The Be interstitial in Sc2Se3 (scandium(III) selenide) (Fddd) was studied in the study of a defect (r²SCAN, against HSE06's band edges), where its defect formation energy for a midgap Fermi level, minimized over the allowed atomic chemical potentials equals -0.02 eV and its interstitial E_f at EF = Eg/2 (elemental chemical potential) equals -0.04 eV.
Within the study of a defect (r²SCAN, against HSE06's band edges), Mg at the Al position in CuZn2AlTe4 (copper zinc aluminum telluride) (I-42m) is found to have a defect formation energy for a midgap Fermi level, minimized over the allowed atomic chemical potentials of -0.11 eV.
Within the study of a defect (r²SCAN, against HSE06's band edges), Sc on Ti's site in ZnTiN2 (Pna21) is found to have a defect formation energy for a midgap Fermi level, minimized over the allowed atomic chemical potentials of 1.19 eV.
Interstitial Cu in ZnTe (P6422) was studied in the study of a defect (r²SCAN+rVV10, against HSE06's band edges), where its defect formation energy for a midgap Fermi level, minimized over the allowed atomic chemical potentials equals 0.84 eV and its interstitial E_f at EF = Eg/2 (elemental chemical potential) equals 0.84 eV.